Formula; System; Functional; Remark; Result
nitrogen dangling bond with three Ga neighbours plus an added F atom, near the interface of an Al₂SiO₅ on GaN(0001) stack; 1.2 Å from the Al₂SiO₅/N-face GaN(0001̄) interface (interface 2), on the GaN side; r2SCAN meta-GGA; "one site in one model; a lower structure may be missing; the passivant doesn't stay bonded at the defect; the defect moves or rebonds away from this site; its depth differs with its charge; the same calculation in HSE06 missed its lab check"; trap energy E_T − E_V for the -1/-2 transition, with respect to the GaN valence band 1.65 eV
N vacancy decorated with 2 F atoms in the interfacial region of Si₃N₄ on the polar faces of GaN; depth 1.4 Å in a-Si₃N₄ from interface 2 with the N face (0001̄) of GaN; HISS; "one site in one model; the same calculation in HSE06 missed its lab check"; "trap energy E_T − E_V for the +2/+1 transition, with respect to the GaN valence band 1.19 eV; trap energy E_T − E_V for the +1/-1 transition, with respect to the GaN valence band 2.46 eV"
an O vacancy with 2 N in place of 2 O beside it near the interface of SiO2 on the polar faces of GaN; 0.7 Å into the amorphous SiO2 from interface 1, the Ga face, (0001), of GaN against SiO2; HSE06 hybrid DFT; "one site in one model; the defect moves or rebonds away from this site; includes a wider rearrangement of the stack; this method missed its lab check"; trap energy E_T − E_V for the +1/0 transition, with respect to the GaN valence band 1.16 eV
nitrogen vacancy (V_N) in the vicinity of the Al₂O₃/GaN(0001) interface; 0.9 Å from the Al₂O₃/N-face GaN(0001̄) interface (interface 2), on the GaN side; r2SCAN meta-GGA; "one site in one model; one charge is only metastable; the same calculation in HSE06 missed its lab check"; trap energy E_T − E_V for the 0/-1 transition, with respect to the GaN valence band 3.21 eV